Simulation summary

Within rev-vdW-DF2, the reaction Mo(acac)2* + O* → Mo(CH3C(O)CHC(CH2)O)(acac)* + OH* on Mo(321) (acac: acetylacetonate) (remark: this method puts whole depositions too far uphill) is found to have a reaction energy relative to isolated adsorbed species, without coadsorbate interactions of -0.03 eV.
Within rev-vdW-DF2, CHCCHC(a) → 2 CHC(a) over Ru(101̄5) (remark: not checked against measurements) is found to have a reaction energy relative to isolated adsorbed species, without coadsorbate interactions of -1.03 eV.
cleavage of bromine from surface-bound SiBrCl₂, with SiCl₂ and Br both staying adsorbed, on C54-TiSi₂(111) terminated by silicon was studied in r2SCAN+rVV10//rev-vdW-DF2 (remark: not checked against measurements), where its reaction energy relative to isolated adsorbed species, without coadsorbate interactions equals -0.04 eV.
the reaction Al(Me-amd)* → Al* + Me-amd* on Al-terminated θ-CuAl2(001) (Me-amd: N,N'-dimethylacetamidinate) was studied in RPBE//rev-vdW-DF2 (remark: this method puts whole depositions too far uphill), where its reaction energy relative to isolated adsorbed species, without coadsorbate interactions equals -0.81 eV.